DFT results

non-crystalline In-Zn oxide of metal composition In:Zn = 1:1, interstitial H (charge +1) by r2SCAN (remark: not checked against measurements; a learned potential made the glass; with the core hole its sign may differ; some sites aren't minima in HSE06; some sites include a lasting rearrangement of the glass) → spread (1σ) of the initial-state O 1s BE shift among 28 sites, each the average over O within 4 Å of the defect not in hydroxyls, relative to the same atoms in the defect-free structure 0.06 eV